Computed values

Rb2F3 (Cmc21, #36) was studied in r2SCAN, where its electron effective mass equals 9.60 electron masses.
Within r2SCAN, SrNi2SnSb (P4/nmm, #129) is found to have a wavelength (dip in reflectance) of 430 nm and a reflectance (dip in reflectance) of 28 %.
Ti3Ni2Cu3 (P-62m) was studied in r2SCAN, where its mean interband ε2 from 800 to 2500 nm equals 44.
Within r2SCAN, Mg2Ni3Ir (P63/mmc, #194) is found to have an interband ε2 (0.5 eV) of 75, an interband ε2 (0.75 eV) of 63, an interband ε2 (1 eV) of 55, an interband ε2 (1.25 eV) of 39, an interband ε2 (1.5 eV) of 30 and an interband ε2 (2 eV) of 23.
Within r²SCAN+rVV10, C7H10O5 (P1, #1) is found to have an electron effective mass of 6.70 electron masses.
Within r2SCAN, BaSr3Np2N6 (C2/m) is found to have an electrons per atom (filled shells, Ba 5p) of 5.9, a band centre from the valence band top (filled shells, Ba 5p) of -12.68 eV, an electrons per atom (filled shells, Np 6d) of 1.9, a band centre from the valence band top (filled shells, Np 6d) of -2.92 eV, an electrons per atom (filled shells, Np 5f) of 3.8 and a band centre from the valence band top (filled shells, Np 5f) of -1.18 eV.
Within r2SCAN, NdAsO4 (neodymium arsenate) (I41/a, #88) is found to have a quadrupole coupling size (O) of 8.32 MHz and a highest NQR line (O) of 2.47 MHz.
Sc6Co2In (Immm) was studied in r2SCAN, where its elastic constant (C44) equals 35.9 GPa, its elastic constant (C55) equals 47.8 GPa and its elastic constant (C66) equals 45.1 GPa.
Within r2SCAN, YTa6C3S6 (C2/m, #12) is found to have a states at Fermi level with spin-orbit coupling of 0.23 per eV per atom and a cohesive energy with spin-orbit coupling of 6.82 eV/atom.
CaFe3Si2 (P63/mmc, #194) was studied in r2SCAN, where its width of hyperbolic range equals 0.00 eV and its mean interband ε2 from 800 to 2500 nm equals 21.
Within r2SCAN, ZrNiRh2 (P4/mmm, #123) is found to have a unscreened plasma energy of free electrons of 5.03 eV, a least unscreened plasma energy over polarisations of 4.79 eV, a lowest plasmon of 9.91 eV, a sunlight absorbed by an opaque piece of 42 %, a daylight through a 10 nm film of 15 % and a width of hyperbolic range of 0.00 eV.
PdAsSe (P21/c, #14) was studied in r2SCAN, where its mean Bader charge (Pd) equals 0.05 e, its mean Bader charge (As) equals 0.27 e and its mean Bader charge (Se) equals -0.32 e.
Fe17O18 (P-1, #2) was studied in r²SCAN+U, where its shear modulus equals 64.4 GPa, its Young's modulus equals 171 GPa, its Poisson ratio equals 0.33, its density equals 5.67 g/cm³, its hydrostatic bulk modulus equals 165 GPa and its universal anisotropy index equals 0.09.
Within r2SCAN, Ca2MgPt3Ga4 (P-4m2, #115) is found to have an elastic constant (C11) of 98.7 GPa, an elastic constant (C12) of 86.5 GPa, an elastic constant (C13) of 88.2 GPa, an elastic constant (C33) of 150 GPa, an elastic constant (C44) of 37.6 GPa and an elastic constant (C66) of 31.9 GPa.
NiMn5(PO4)6 (R3, #146) was studied in r²SCAN+U, where its magnetisation equals 0.30 T.
Li2Ti2CoIrGe2 (P-4m2, #115) was studied in HSE06, where its calculated band gap equals 1.6 eV.
Sc6Ge2SiS3 (C2/m) was studied in r2SCAN, where its interband ε2 (0.5 eV) equals 20, its interband ε2 (0.75 eV) equals 15, its interband ε2 (1 eV) equals 16, its interband ε2 (1.25 eV) equals 16, its interband ε2 (1.5 eV) equals 17 and its interband ε2 (2 eV) equals 14.
LaCoRuB2 (I-4m2) was studied in r2SCAN, where its absorption of a small sphere in water (400 to 700 nm) equals 15 μm²/μm³ and its absorption of a small sphere in water (700 to 1350 nm) equals 6.2 μm²/μm³.
Within r²SCAN+rVV10 shifted to the HSE06 gap, C5H7BrO2Pd (P-1) is found to have an onset of direct absorption at 1 per μm of 4.04 eV, a calculated onset above band gap of 0.37 eV, an onset of direct absorption at 10 per μm of 4.21 eV, a direct absorption at 589 nm of 0.00 per μm and an efficiency of an ideal solar cell 0.5 μm thick by direct absorption of 0.2 %.
TbNiSb2 (P4/nmm, #129) was studied in r2SCAN (remark: 4f levels left out), where its calculated band gap with spin-orbit coupling equals 0.00 eV.
Within r2SCAN, Ta4InC2S (P-6m2) is found to have an absorption of a small sphere in water (400 to 700 nm) of 17 μm²/μm³ and an absorption of a small sphere in water (700 to 1350 nm) of 4.6 μm²/μm³.
Cu3Co4ZrO12 (Im-3, #204) was studied in r²SCAN+U, where its site moments (Cu) equals 0.20 μB and its site moments (Co) equals 0.09 μB.
Within r2SCAN, Rh3As2 (P-4m2, #115) is found to have an interband ε2 (0.5 eV) of 52, an interband ε2 (0.75 eV) of 36, an interband ε2 (1 eV) of 19, an interband ε2 (1.25 eV) of 18, an interband ε2 (1.5 eV) of 20 and an interband ε2 (2 eV) of 25.
Within r²SCAN+rVV10, CuBrCl3 (P-1, #2) is found to have a reflectance (450 nm) of 27 %, a reflectance (550 nm) of 15 %, a reflectance (633 nm) of 22 % and a reflectance (650 nm) of 22 %.